First-principles data

When CsSrAs [P4/nmm] is calculated with HSE06 hybrid DFT, the calculated minimum direct band gap is 1.80 eV.